{"formula": "C10H12CoN2O8S2", "sg": "C2/c", "xc": "r²SCAN+rVV10", "magnetic moment [μB per atom]": 0.1}
{"formula": "Zn8Ir3", "sg": "C2/m", "xc": "DFT-r2SCAN", "Ir 5d projected DOS at the Fermi level (states/eV per Ir atom)": 0.32, "Zn 3d projected DOS at the Fermi level (states/eV per Zn atom)": 0.009}
{"formula": "NiMgBr4", "sg": "R-3m", "xc": "r²SCAN+U+rVV10", "magnetic moment [μB per atom]": 0.3}
{"formula": "ZnLi4Se3", "sg": "Cc", "xc": "DFT-r2SCAN", "average Bader volume of Li [Å^3]": 3.8, "average Bader volume of Zn [Å^3]": 15.6, "average Bader volume of Se [Å^3]": 42.7}